Calculated properties

Compound  Space group  Case  Method  Remark  Result
Mo2NbCN2 (11-20)  P3m1  film 8.8 angstroms in thickness  PET-OMAD-S (machine-learned potential)  -  surface energy 2.72 J/m²
IrTe2  P-3m1  -  SevenNet-0 (machine-learned potential)  -  formation energy -0.31 eV per atom
ZnCdSeTe (11-20)  R3m  film 8.8 angstroms in thickness  PBE+D3  -  electron affinity 3.87 eV
CuAu7  C2/m  point defect V_Au⁰ (site 3 of 4), in the gold-rich limit, using a cell of 24 atoms  DFT-PBE  -  formation energy 0.62 eV
Heusler AlAu2Mn (110)  -  film 6.8 angstroms in thickness  DFT-PBE  -  net magnetic moment 1.05 μB per atom
HgZnTe2 (11-20)  R3m  film 11.3 angstroms in thickness  PBEsol+U  doubtful: it includes the strain energy of another functional's geometry  surface energy 0.22 J/m²
W6Re  P-1  Mn substituting for Re, 1 in 4  SevenNet-0 (machine-learned potential)  -  substitution energy -0.02 eV
IrBa2O4  I4/mmm  point defect Ba_i⁰, pure-element reservoirs, 35-atom supercell  DFT-PBE  doubtful: it includes the strain energy of another functional's geometry  formation energy 4.18 eV
AgPd3  I4/mmm  -  DFT (LDA)  -  density of states within about 0.2 eV of the Fermi level 1.294 states/eV per atom; mean Fermi velocity 2.545 10⁵ m/s
beta-Nb2N (11-20)  -  film 10.5 angstroms in thickness  DFT (LDA)  -  density of states within about 0.2 eV of the Fermi level 0.626 states/eV per atom
Sn3GeF8  C2  -  DFT-PBE  -  longitudinal speed of sound in a polycrystal 2.010 km/s; transverse speed of sound in a polycrystal 1.241 km/s; elastic Debye temperature 151.0 K
TiNbGe2 (010)  Cmmm  film 9.5 angstroms in thickness  DFT-PBE  -  mean distance to the nearest neighbour 2.633 Å; distance between the film's outermost nuclei 7.159 Å; shortest distance between two atoms 2.616 Å
NiPdFeMn (110)  P4mm  film 5.7 angstroms in thickness  SevenNet-0 (machine-learned potential)  -  surface energy 1.27 J/m²
In3ScO6  R3  -  DFT-PBE  -  shear modulus (Hill average) 63.06 GPa; Young's modulus (Hill average) 166.7 GPa; highest zone-centre vibration of the computed cell 583.0 cm⁻¹; energy of mixing from In2O3 and Sc2O3 in the R-3c structure 13.52 meV/atom; Poisson's ratio (Hill average) 0.322; longitudinal speed of sound in a polycrystal 6.203 km/s
PdPb2  I4/mcm  Zn substituting for Pd, 1 in 8  SevenNet-0 (machine-learned potential)  -  substitution energy 0.68 eV
GeBi2Se2Te2  R3m  -  r2SCAN+rVV10  -  hole mass (harmonic mean over directions) 0.850 m_e